| compound | symmetry | case | theory | remark | result |
|---|---|---|---|---|---|
| Ag4Pb | R-3m | - | DFT (r2SCAN) | - | DOS within ~0.2 eV of EF 0.273 states/eV per atom |
| rhombohedral NiV2MoO6 | R3 | - | DFT-PBEsol | not the ground state | formation energy from the elements -1.89 eV per atom |
| tetragonal FePd2Ni5 | I4/mmm | pressure: 6 GPa | DFT-PBEsol | - | DOS within ~0.2 eV of EF 0.907 states/eV per atom; spin polarization around the Fermi energy -55.36 %; largest local magnetic moment (spin contribution) 2.787 μB; MAE (positive for easy axis) -0.041 meV atom⁻¹; MAE density (easy axis if positive) -0.576 MJ/m³; orbital part of the moment on the most strongly magnetic element 0.048 μB |
| trigonal CsK5P2 | P3m1 | with the lattice vectors of RbK5P2 | HSEsol | doubtful | reciprocal of the direction-averaged inverse hole effective mass 1.875 m_e |
| monoclinic Li2GeTe3 | Cc | - | DFT-PBEsol | - | formation energy from the elements -0.47 eV per atom |
| orthorhombic CoAlSn | Pnma | with the lattice vectors of CoAlGe | DFT (r2SCAN) | - | ⟨dNN⟩ 2.387 Å; Sn-site bond length averaged over the 10 nearest neighbours 2.686 Å |
| hexagonal NpBr3 | P63/m | (0001) biaxial strain, ε = +1.6% | r2SCAN-L | - | calculated band gap Eg 1.05 eV |
| tetragonal Hf2Ti2IrCu | P4/mmm | - | PET-MAD-S 1.6 (machine-learned potential) | - | atomic volume 17.0 Å^3/atom |
| monoclinic C6H2F4O2 | P21/c | pressure: 0.5 GPa | rVV10 | doubtful | reciprocal of the direction-averaged inverse hole effective mass 8.107 m_e |
| monoclinic BiSbTe3 | Cc | - | MACE-MPA-0 (machine-learned potential) | - | formation energy from the elements -0.11 eV per atom |
| rhombohedral Ru7Co | R-3m | - | AM05 | doubtful: it includes the strain energy of another functional's geometry | formation energy from the elements 0.44 eV per atom |
| tetragonal MgFeSn | P4/nmm | all spins aligned parallel | TM | - | net spin moment 0.76 Bohr magnetons per atom |
| hexagonal Y2TeS | P63/mmc | - | hybrid DFT (HSE06) | - | formation energy from the elements -1.93 eV per atom |
| trigonal TiW2TaCo8 | P3m1 | - | MACE-MPA-0 (machine-learned potential) | - | minimum optical phonon frequency ω_min at the Γ point (imaginary modes negative) 65.34 cm⁻¹ |
| monoclinic SrCaP4 | C2 | pressure: 3 GPa | DFT-PBEsol | doubtful: the k-mesh, or the interpolation on it, may be too coarse | DOS within ~0.2 eV of EF 0.255 states/eV per atom |
| trigonal CuZrF6 | P-3 | - | rev-vdW-DF2 | - | net spin moment 0.12 Bohr magnetons per atom |